Computed values

Formula, Functional, Remark, Em(Mo_Rh–V_Rh) [eV]
lattice diffusion of Mo in Rh, PBEsol, the same calculation in r2SCAN missed its lab check, 2.26